compound, space group, theory, remark, highest optical phonon frequency at Γ [cm^-1]
Re3Ge, I4/mmm, PET-OMat-S (machine-learned potential), without LO-TO splitting, 193
Ba2IrN6 (barium iridium nitride), Fm-3m, MACE-MPA-0 (machine-learned potential), without LO-TO splitting, 649
Ir5GaAl4, P4/mmm, PET-OMat-S (machine-learned potential), without LO-TO splitting, 404
In5Sn2 intermetallic, C2/m, MACE-MPA-0 (machine-learned potential), doubtful: it relaxed to a cell whose proportions differ from the given one's by over 8%; without LO-TO splitting, 93
C8H32B6CrO2, P21/c, rVV10, not the ground state; without LO-TO splitting, 3063
ScCsMo2O8 (scandium cesium molybdenum oxide), P-3m1, MACE-MPA-0 (machine-learned potential), without LO-TO splitting, 918
Ca2RuZnO6 (calcium ruthenium zinc oxide), I4/m, SevenNet-0 (machine-learned potential), without LO-TO splitting, 703
NaAlW2O8, P-3m1, PBEsol, without LO-TO splitting, 1026